DFT results

| compound | space group | case | method | remark | result |
|---|---|---|---|---|---|
| MnCo2Ga3 intermetallic | P4/mmm | - | SevenNet-0 (machine-learned potential) | doubtful: it relaxed to a cell whose proportions differ from the given one's by over 8% | G_H 49.03 GPa; VRH-averaged elastic modulus E 129.7 GPa; single-crystal elastic constant C11 167.9 GPa; single-crystal elastic constant C12 111.9 GPa; single-crystal elastic constant C13 110.2 GPa; single-crystal elastic constant C33 123.3 GPa |
| titanium platinum silicide TiPtSi | P-62m | - | r2SCAN meta-GGA | - | G_H 100.3 GPa; VRH-averaged elastic modulus E 258.5 GPa; single-crystal elastic constant C11 346.7 GPa; single-crystal elastic constant C12 146.7 GPa; single-crystal elastic constant C13 137.4 GPa; single-crystal elastic constant C33 297.1 GPa |
| lithium tantalum sulfide LiTaS3 | Pnma | - | MACE-MPA-0+D3(BJ) (machine-learned potential) | - | G_H 34.08 GPa; VRH-averaged elastic modulus E 83.32 GPa; VRH Poisson's ratio 0.222; longitudinal sound speed in the polycrystalline material 4.267 km s⁻¹; S-wave velocity of the polycrystalline material 2.549 km s⁻¹; elastic-constant Debye temperature T_D 320.6 K |
| Mn2CoPd intermetallic | P4/mmm | - | PET-OMat-S (machine-learned potential) | - | G_H 61.00 GPa; VRH-averaged elastic modulus E 161.4 GPa; VRH Poisson's ratio 0.323; longitudinal sound speed in the polycrystalline material 5.257 km s⁻¹; S-wave velocity of the polycrystalline material 2.690 km s⁻¹; elastic-constant Debye temperature T_D 376.3 K |
| Cd3Hg3Se5Te | P3m1 | - | SG4 | - | G_H 13.73 GPa; VRH-averaged elastic modulus E 37.67 GPa; single-crystal elastic constant C11 72.24 GPa; single-crystal elastic constant C12 40.27 GPa; single-crystal elastic constant C13 34.97 GPa; single-crystal elastic constant C33 76.05 GPa |
| Rb3VSeTe3 | R3m | - | PET-OMat-S (machine-learned potential) | - | G_H 7.32 GPa; VRH-averaged elastic modulus E 18.20 GPa; single-crystal elastic constant C11 19.88 GPa; single-crystal elastic constant C12 5.56 GPa; single-crystal elastic constant C13 8.12 GPa; single-crystal elastic constant C33 23.94 GPa |
| In3VO7 | R3m | - | PET-MAD-S 1.6 (machine-learned potential) | - | G_H 26.00 GPa; VRH-averaged elastic modulus E 71.95 GPa; single-crystal elastic constant C11 111.6 GPa; single-crystal elastic constant C12 79.94 GPa; single-crystal elastic constant C13 107.7 GPa; single-crystal elastic constant C33 197.8 GPa |
| tin dibromide | P-3m1 | on the lattice of GeBr2 | BEEF-vdW | - | G_H 7.41 GPa; VRH-averaged elastic modulus E 20.00 GPa; single-crystal elastic constant C11 39.19 GPa; single-crystal elastic constant C12 17.54 GPa; single-crystal elastic constant C13 15.44 GPa |
| LaCdIn5 | P4/mmm | - | GGA-PBEsol | - | G_H 20.84 GPa; VRH-averaged elastic modulus E 55.23 GPa; single-crystal elastic constant C11 78.65 GPa; single-crystal elastic constant C12 34.75 GPa; single-crystal elastic constant C13 41.03 GPa; single-crystal elastic constant C44 21.59 GPa |
| calcium gallium sulfide | I4/m | - | GGA-PBEsol | - | G_H 14.64 GPa; VRH-averaged elastic modulus E 36.28 GPa; single-crystal elastic constant C11 47.83 GPa; single-crystal elastic constant C12 6.03 GPa; single-crystal elastic constant C13 3.76 GPa |
| titanium tantalum gallium carbide TiTaGaC | P-3m1 | - | PET-MAD-S 1.6 (machine-learned potential) | - | G_H 106.4 GPa; VRH-averaged elastic modulus E 260.6 GPa; single-crystal elastic constant C11 276.7 GPa; single-crystal elastic constant C12 82.16 GPa; single-crystal elastic constant C13 100.3 GPa; single-crystal elastic constant C33 307.8 GPa |
| ZnTlGaSe2Te2 | C2 | on the lattice of ZnInGaSe2Te2 | PET-OMat-S (machine-learned potential) | - | G_H 16.17 GPa; VRH-averaged elastic modulus E 40.97 GPa; VRH Poisson's ratio 0.267; longitudinal sound speed in the polycrystalline material 2.942 km s⁻¹; S-wave velocity of the polycrystalline material 1.658 km s⁻¹; elastic-constant Debye temperature T_D 176.0 K |
| GeGaPSe | P3m1 | - | rev-vdW-DF2 | - | G_H 22.81 GPa; VRH-averaged elastic modulus E 55.66 GPa; single-crystal elastic constant C11 115.9 GPa; single-crystal elastic constant C12 24.69 GPa; single-crystal elastic constant C13 16.12 GPa |
| Cs4RbKP2 | P-6m2 | - | PET-MAD-S 1.6 (machine-learned potential) | - | G_H 4.36 GPa; VRH-averaged elastic modulus E 11.72 GPa; single-crystal elastic constant C11 16.82 GPa; single-crystal elastic constant C12 12.24 GPa; single-crystal elastic constant C13 7.42 GPa; single-crystal elastic constant C33 25.54 GPa |
| InGa3P2Sb2 | I-4m2 | - | PET-OMat-S (machine-learned potential) | - | G_H 28.47 GPa; VRH-averaged elastic modulus E 72.16 GPa; Γ-point frequency of the computational cell's topmost phonon branch 298.1 cm-1; ΔE relative to the Cmm2 configuration 11.34 meV per atom; VRH Poisson's ratio 0.268; empirically estimated Vickers hardness 4.299 GPa |
| Al5As3Se3 | Pmm2 | - | SevenNet-0 (machine-learned potential) | - | G_H 24.38 GPa; VRH-averaged elastic modulus E 62.13 GPa; VRH Poisson's ratio 0.275; longitudinal sound speed in the polycrystalline material 4.628 km s⁻¹; S-wave velocity of the polycrystalline material 2.580 km s⁻¹; elastic-constant Debye temperature T_D 294.1 K |